A gain peak (mostly the antisymmetric C-H stretch of CH3 bonded to C) in the infrared difference spectrum (after less before, reacting groups only, field normal to the surface, 20 cm-1 line width) of the step N-H* + Hf(MeCp)2Me(OMe) → N-Hf(MeCp)2(OMe)* + CH4 on β-Si₃N₄(0001) with 6.0 NH₂/nm² and 6.0 NH/nm² (cell area 1.5 nm²) was studied in r2SCAN+rVV10 (remark: not checked against measurements; the product may have lower forms), where its infrared intensity per cell of a single line as high as the gain peak equals 8.7 km/mol.
Within r2SCAN+rVV10, a gain peak (mostly the rock of CH3 bonded to C) in the infrared difference spectrum (after less before, reacting groups only, field normal to the surface, 20 cm-1 line width) of the step Si-H* + Hf(NEtMe)4 → Si-NEtMe* + HfH(NEtMe)3 on H-saturated Si(100)-2×1 (two H per dimer, one on each Si) (cell area 1.2 nm²) (remark: not checked against measurements; this method's intensities are noisy on Si and Ge, and weak ones by twofold or more; the product may have lower forms) is found to have an infrared intensity per cell of a single line as high as the gain peak of 26 km/mol.